Simulation summary

With DD-PBE0 on HSE06 geometries, we obtain for a Cl_O-F_O pair in alpha-Al2O3 (charge +1, spin 1/2, about C1 symmetry, nucleus: O with 4 Al at 1.77 to 2.20 Å, 2.2 Å from the atom with the most spin) (remark: this charge is never the stable one) a Fermi contact hyperfine coupling a_iso of ¹⁷O of -138 MHz, an electron–nuclear dipolar coupling constant T for ¹⁷O (A∥ = A_iso + 2T) of -13.7 MHz, an oxygen-17 quadrupole coupling constant (QCC) of -2.47 MHz and an atomic spin population (Voronoi partitioning) of 0.104 electrons. Calculations on a Si_La-O_i pair in hexagonal La2O3 (space group P-3m1, no. 164) (charge +2, spin 1/2, about Cs symmetry, nucleus: O with 1 O at 1.32 Å and 5 La at 2.58 to 3.20 Å, 1.32 Å from the atom with the most spin) with r²SCAN on HSE06 geometries (remark: in a test radical the isotropic part was over 25% off the all-electron value) yield a Fermi contact hyperfine coupling a_iso of ¹⁷O of -47.6 MHz and an electron–nuclear dipolar coupling constant T for ¹⁷O (A∥ = A_iso + 2T) of -61.2 MHz. Calculations on an Al_Zr-Si_Zr pair in monoclinic ZrO2 (charge 0, spin 1/2, about C1 symmetry, nucleus: O with 1 Si at 1.66 Å and 2 Zr at 2.21 to 2.78 Å, 2.12 Å from the atom with the most spin) with r²SCAN on HSE06 geometries (remark: a lower, rearranged state exists; in a test radical the isotropic part was over 25% off the all-electron value) yield a Fermi contact hyperfine coupling a_iso of ¹⁷O of -87.4 MHz and an electron–nuclear dipolar coupling constant T for ¹⁷O (A∥ = A_iso + 2T) of -62.1 MHz. Calculations on a La_Hf-W_Hf pair in monoclinic HfO2 (space group P21/c, no. 14) (charge 0, spin 1/2, about C1 symmetry, nucleus: O with 1 W at 2.08 Å and 3 Hf at 2.18 to 2.29 Å, 2.08 Å from the atom with the most spin) with PBEsol on HSE06 geometries yield a Fermi contact hyperfine coupling a_iso of ¹⁷O of 0.46 MHz, an electron–nuclear dipolar coupling constant T for ¹⁷O (A∥ = A_iso + 2T) of -4.27 MHz, an oxygen-17 quadrupole coupling constant (QCC) of -2.16 MHz and an atomic spin population (Voronoi partitioning) of 0.035 electrons.